First-principles data

An O atom (bonded to 4 Ga at 1.85 to 2.12 Å) in Ga2O3 (amorphous) (non-defective cell, melt-quench realization 2) was studied in r²SCAN (remark: such values missed their lab check; a learned potential made the glass), where its ¹⁷O quadrupole coupling C_Q (eQV_zz/h) equals -2.16 MHz and its asymmetry parameter η of the electric field gradient tensor equals 0.61.

Within r²SCAN, an O atom (bonded to 1 In, 1 Ga and 1 Zn; 3.19 Å from the defect) at interstitial H (charge -1; as a hydroxyl; nearest metals Ga at 2.4 Å, In at 2.5 Å, Zn at 2.7 Å, In at 2.9 Å and In at 3.0 Å) in a-InGaZnO4 (low density, 4.75 g/cc) (remark: such values missed their lab check; a learned potential made the glass; metals trap two of the electrons, and in HSE06 such forms are almost never as stable as charge +1) is found to have a ¹⁷O quadrupole coupling C_Q (eQV_zz/h) of 4.51 MHz and an asymmetry parameter η of the electric field gradient tensor of 0.75.

An O atom (bonded to 1 In and 3 Zn; 3.59 Å from the defect) at an O vacancy (charge +2; the missing O was bonded to 1 In and 3 Zn; nearest metals Zn at 2.4 Å, Zn at 2.4 Å, Zn at 2.4 Å, In at 2.6 Å and Zn at 3.1 Å) in amorphous indium gallium zinc oxide with an atomic ratio of In:Ga:Zn = 1:1:4 was studied in LAK on r2SCAN geometries (remark: such values missed their lab check; a learned potential made the glass; includes a lasting rearrangement of the glass), where its ¹⁷O quadrupole coupling C_Q (eQV_zz/h) equals -2.76 MHz.

Within r²SCAN, an O atom (neighbours Zn at 2.04 Å (which has 4 O), Zn at 2.07 Å (4 O), In at 2.15 Å (5 O), In at 2.21 Å (6 O); 2.74 Å from the defect) at an O vacancy (charge 0; the missing O was bonded to 2 In and 2 Zn; nearest metals Zn at 1.6 Å, In at 2.0 Å, Zn at 2.1 Å, In at 2.3 Å and Zn at 3.4 Å) in amorphous In-Zn oxide (In:Zn = 1:1) (remark: such values missed their lab check; a learned potential made the glass; it may ionize in a larger cell) is found to have a ¹⁷O quadrupole coupling C_Q (eQV_zz/h) of 2.50 MHz and an asymmetry parameter η of the electric field gradient tensor of 0.81.

An O atom (bonded to 3 In; 3.27 Å from the defect) at interstitial H (charge -1; as H on metal; nearest metals In at 1.8 Å, Ga at 2.4 Å, In at 2.6 Å, In at 3.2 Å and Zn at 3.4 Å) in amorphous indium gallium zinc oxide with an atomic ratio of In:Ga:Zn = 2:1:1 was studied in LAK on r2SCAN geometries (remark: such values missed their lab check; a learned potential made the glass; usually not the lowest form at this charge; includes a lasting rearrangement of the glass), where its ¹⁷O quadrupole coupling C_Q (eQV_zz/h) equals -4.05 MHz.

Within r2SCAN with semicore states, an O atom (bonded to 1 In and 2 Ga at 1.86 to 2.14 Å) in amorphous In-Ga oxide (In:Ga = 3:1) (defect-free, quenched sample 1) (remark: such values missed their lab check; a learned potential made the glass) is found to have a ¹⁷O quadrupole coupling C_Q (eQV_zz/h) of 4.53 MHz.

Within LAK on r2SCAN geometries, an O atom (bonded to 3 In and 1 Zn; 3.77 Å from the defect) at an O vacancy holding two H (charge +2; as one H on metal and a hydroxyl; the missing O was bonded to 3 In; nearest metals In at 2.0 Å, In at 2.3 Å, In at 2.6 Å, In at 2.9 Å and In at 3.3 Å) in amorphous indium gallium zinc oxide with an atomic ratio of In:Ga:Zn = 5:1:6 (remark: such values missed their lab check; a learned potential made the glass; the sign means little, as η is near 1) is found to have a ¹⁷O quadrupole coupling C_Q (eQV_zz/h) of 1.82 MHz.

Within LAK on r2SCAN geometries, an O atom (bonded to 2 Ga and 1 Zn; 2.65 Å from the defect) at an O vacancy holding one H (charge +1; as H on metal; the missing O was bonded to 3 In and 1 Ga; nearest metals Ga at 2.1 Å, In at 2.2 Å, In at 2.3 Å, In at 2.6 Å and Zn at 3.6 Å) in amorphous indium gallium zinc oxide with an atomic ratio of In:Ga:Zn = 3:2:1 (remark: such values missed their lab check; a learned potential made the glass; the sign means little, as η is near 1) is found to have a ¹⁷O quadrupole coupling C_Q (eQV_zz/h) of 3.81 MHz.

Within LAK on r2SCAN geometries, an O atom (of a hydroxyl; neighbours Ga at 1.86 Å (which has 4 O), In at 2.31 Å (6 O), Zn at 2.39 Å (5 O); H at 0.973 Å; 0.97 Å from the defect) at interstitial H (charge +1; as a hydroxyl; nearest metals Ga at 2.4 Å, In at 2.5 Å, Zn at 2.8 Å, Ga at 2.9 Å and In at 3.4 Å) in amorphous indium gallium zinc oxide with an atomic ratio of In:Ga:Zn = 2:2:1 (remark: such values missed their lab check; a learned potential made the glass) is found to have a ¹⁷O quadrupole coupling C_Q (eQV_zz/h) of -6.23 MHz and an asymmetry parameter η of the electric field gradient tensor of 0.77.

Within r²SCAN, an O atom (bonded to 3 In and 1 Zn at 2.03 to 2.32 Å) in amorphous indium gallium zinc oxide with an atomic ratio of In:Ga:Zn = 2:1:2 (non-defective cell, melt-quench realization 1) (remark: such values missed their lab check; a learned potential made the glass; the sign means little, as η is near 1) is found to have a ¹⁷O quadrupole coupling C_Q (eQV_zz/h) of -1.84 MHz and an asymmetry parameter η of the electric field gradient tensor of 0.97.

Within LAK on r2SCAN geometries, an O atom (bonded to 1 Ga and 2 Zn; 3.08 Å from the defect) at an O vacancy holding one H (charge +1; as H on metal; the missing O was bonded to 4 Zn; nearest metals Zn at 1.8 Å, Zn at 2.0 Å, Zn at 2.5 Å, Zn at 3.0 Å and Ga at 3.0 Å) in amorphous Ga-Zn-O with Ga:Zn = 1:2 (remark: such values missed their lab check; a learned potential made the glass) is found to have a ¹⁷O quadrupole coupling C_Q (eQV_zz/h) of 4.66 MHz.

An O atom (bonded to 3 Ga; 2.81 Å from the defect) (the higher in coupling of 2 such) at interstitial H (charge +1; as a hydroxyl; nearest metals Ga at 2.5 Å, Ga at 2.5 Å, Ga at 2.7 Å, Ga at 2.8 Å and Ga at 3.1 Å) in amorphous In-Ga-O with In:Ga = 1:5 was studied in r²SCAN (remark: such values missed their lab check; a learned potential made the glass), where its ¹⁷O quadrupole coupling C_Q (eQV_zz/h) equals 5.92 MHz and its asymmetry parameter η of the electric field gradient tensor equals 0.80.